Computed values

InGaAl₂Sb₄ [#1], P1 ordering, 54% unlike pairs by hybrid DFT (HSE06) (remark: doubtful: it includes the strain energy of another functional's geometry) → ΔE relative to the Cm ordered structure (46% unlike pairs) 1.164 meV per atom
In₄NPAs₂ [#1], P1 ordering, 50% unlike pairs by AM05 → ΔE relative to the Cm ordered structure (46% unlike pairs) -8.755 meV per atom
Al8P3As5 [Cm], Cm order with 50% unlike pairs by GFN1-xTB (tight binding) → ΔE relative to the Cm ordered structure (46% unlike pairs) -1.002 meV per atom